Calculations on a free-standing (100) film of 2 cation layers cut from polar orthorhombic (Pca21) HfO2 (polar axis c, with 2 H2O taken up on each face per 25 Å² cell) with r2SCAN+rVV10 (remark: this method missed its lab check) yield a surface energy per unit area (mean of both faces, relative to the crystal and free H2O at 0 K) of -0.07 J m⁻². Calculations on a substrate-free Hf0.5Zr0.5O2 film 5 cation layers thick, cut parallel to the (101) plane of the tetragonal P42/nmc crystal (indexed using lattice parameters 3.6, 3.6 and 5.2 Å, alternating planes of hafnium and zirconium, uptake of 5 H2O per 45 Å² cell on each face) with one-shot HSE06 on r2SCAN+rVV10 orbitals and geometries (remark: the same calculation in r2SCAN+rVV10 missed its lab check) yield a surface energy per unit area (mean of both faces, relative to the crystal and free H2O at 0 K) of -0.38 J m⁻² and a [E(slab + n H2O) − E(bare slab) − n E(H2O)]/n of -0.877 eV. Calculations on a free-standing (100) slab of polar orthorhombic (Pca21) ZrO2 with 6 cation layers (polar axis along c, 3 H2O adsorbed on each surface per 26 Å² cell) with HSE06 on r2SCAN+rVV10 geometries (remark: the same calculation in r2SCAN+rVV10 missed its lab check) yield a surface energy per unit area (mean of both faces, relative to the crystal and free H2O at 0 K) of -0.30 J m⁻² and a [E(slab + n H2O) − E(bare slab) − n E(H2O)]/n of -0.899 eV.